First-principles data

With r2SCAN+rVV10, we obtain for a lone CH4 molecule on free-standing monolayer 1H-MoS2 with a hole of one ring made by removing three Mo and three S columns (chemisorbed) (remark: one such state, which may not be the lowest) a centre-of-mass height above the mid-plane of the sheet of 0.04 Å, a lateral dist. from CoM to defect center of 1.14 Å, a Bader charge of the molecule of 0.02 e, a minimum distance between C of the molecule and Mo of the sheet of 2.51 Å, a minimum distance between H of the molecule and Mo of the sheet of 2.16 Å and a longest C–H bond in the molecule of 1.115 Å.